First-principles data

At the r²SCAN level, ScFeAl4 (space group Pmma) shows a shear modulus of elasticity of 66.8 GPa, a Young's modulus E of 163 GPa, a Poisson's ratio ν of 0.22, a volumetric mass density of 3.59 g cm⁻³, a bulk modulus under hydrostatic loading of 98.0 GPa and an AU of 0.48.
At the r²SCAN level, Ra2Ti6O11N2 (space group Cm, monoclinic) shows a computed smallest direct gap of 2.28 eV and a computed electronic band gap Eg with SOC included of 2.16 eV.